TiVO4 [No. 26] (+1.5% biaxial strain parallel to (001), zero out-of-plane strain) was studied in PBEsol, where its magnetization M equals 0.17 μB/atom.

Pt2S2SeTe [No. 11] was studied in rSCAN (remark: doubtful: it includes the strain energy of another functional's geometry), where its E_f equals -0.40 eV/atom.

Within PBEsol, Ag3ReF7 [Cm] (remark: doubtful) is found to have a maximum local spin moment of 1.598 Bohr magnetons.

zinc selenide (ZnSe) [No. 194] was studied in HSE06+D3(BJ) (remark: doubtful: it includes the strain energy of another functional's geometry), where its total-energy difference E − E_R-3m equals 87.70 meV atom⁻¹.

Ag2Au6GeSb [No. 5] (lattice parameters set to Ag2Au6InSb values) was studied in HSE06, where its calculated energy band gap equals 0.00 eV.

Nb5S2 [No. 139] was studied in vdW-DF-C09, where its E_f equals -0.72 eV/atom.

Al7PBi2Sb4 [R3m] was studied in r²SCAN, where its E_f equals -0.20 eV/atom.

Within HSE06, Sr2AuAl [No. 38] is found to have an E_f of -0.45 eV/atom.

Within r2SCAN+rVV10, Ti2Re2S7Se [No. 156] (2 GPa) is found to have a magnetization M of 0.11 μB/atom.

Sn2Si5C [No. 156] was studied in MACE-MPA-0 (machine-learned potential), where its E_f equals 0.39 eV/atom.

Within r²SCAN, Ag2GeS2Te [Imm2] is found to have an E_f of -0.23 eV/atom.

Within PBEsol, Fe2CoPt3 [No. 10] is found to have a mean atomic volume of 13.3 Å3/atom.

GdSiO [No. 166] was studied in PBEsol, where its magnetization M equals 2.33 μB/atom.

YZnPSe [No. 166] was studied in r2SCAN+D3(BJ), where its hole effective mass (harmonic mean over directions) equals 0.692 m_e.

VTaMnGe [No. 216] was studied in PBEsol, where its E_f equals 0.04 eV/atom.

Within PBEsol, Hg4ZnSe2Te3 [No. 160] is found to have an E_f of -0.20 eV/atom.

MnFeS2 [No. 115] was studied in LDA (remark: doubtful), where its E_f equals -0.68 eV/atom.

Li2TiCl6 [No. 162] was studied in HSE06+D3, where its mean atomic volume equals 21.9 Å3/atom.

Within rVV10, CuMoO4 [C2/c] is found to have an electronic DOS in a window of about ±0.4 eV centered on the Fermi energy of 0.375 states/eV per atom, a DOS spin polarization near EF of -33.37 %, a Voigt–Reuss–Hill shear modulus of 21.80 GPa, an isotropic Young's modulus in the Voigt–Reuss–Hill (VRH) scheme of 58.80 GPa, a maximum local spin moment of 0.557 Bohr magnetons and a ν (Hill average) of 0.349.

AuS2Cl [No. 20] (uniaxial strain ε = +1% along [100]) was studied in TASK, where its electron effective mass m* equals 0.70 m_e.

SrLi2Pd [No. 63] was studied in r²SCAN, where its E_f equals -0.32 eV/atom.

Within r²SCAN, W4Ni [No. 87] (-2% biaxial strain parallel to (001)) is found to have an electronic DOS in a window of about ±0.2 eV centered on the Fermi energy of 0.728 states/eV per atom, a strain energy per atom of 12.70 meV atom⁻¹ and a half-trace of the in-plane stress tensor (compression negative) of -6.498 GPa.

Nb2W4Mo3 [No. 164] was studied in SevenNet-0 (machine-learned potential), where its elastic stiffness c44 equals 38.67 GPa, its ν (Hill average) equals 0.430, its longitudinal acoustic velocity (polycrystalline average) equals 4.855 km/s, its vt (polycrystal) equals 1.700 km/s and its θD^el equals 225.8 K.

L12 Pt3In [No. 221] was studied in WC, where its electronic DOS in a window of about ±0.2 eV centered on the Fermi energy equals 0.766 states/eV per atom and its average vF equals 3.919 10⁵ m/s.

ZrMo2O8 [C2/m] (-0.8% uniaxial strain along [001]) was studied in r2SCAN+D3(BJ), where its hole effective mass (harmonic mean over directions) equals 2.234 m_e, its strain energy per atom equals 0.171 meV atom⁻¹ and its uniaxial tensile stress (negative in compression) equals -0.134 GPa.

Within HISS, cementite-type Cr3C is found to have a mean atomic volume of 9.2 Å3/atom.

Within PET-MAD-S 1.6 (machine-learned potential), Hg5ZnSe3Te3 [No. 156] is found to have an E_f of -0.29 eV/atom.

Within PBEsol, ilmenite-type lithium niobate is found to have an elastic stiffness c33 of 125.4 GPa, an elastic stiffness c44 of 21.67 GPa, a ν (Hill average) of 0.304, a longitudinal acoustic velocity (polycrystalline average) of 5.643 km/s, a vt (polycrystal) of 2.993 km/s and a θD^el of 447.5 K. As measured, LiNbO3 (R3c) has a Poisson's ratio of 0.25, a longitudinal speed of sound of 6.57 km/s (acoustic velocity for backward Brillouin scattering) and a transverse speed of sound of 3.57 km/s. As measured, LiNbO3 (hexagonal, R3c) has a Debye temperature of 560 K (single crystal).

Ba2Mg2Sb3 [C2/m] (-0.5% uniaxial strain along [001]) was studied in HSE06, where its calculated minimum vertical band gap equals 0.815 eV, its strain energy per atom equals 0.183 meV atom⁻¹ and its uniaxial tensile stress (negative in compression) equals -0.320 GPa.

Within GLLB-SC, Hg2NCl [P63/mmc] is found to have an electron effective mass m* of 0.35 m_e.

Within LDA, Zr4MoN4 [No. 87] (+1.5% biaxial strain parallel to (001)) is found to have an electronic DOS in a window of about ±0.2 eV centered on the Fermi energy of 0.287 states/eV per atom.

RuNi2Cu3 [No. 6] was studied in r²SCAN, where its mean atomic volume equals 11.5 Å3/atom.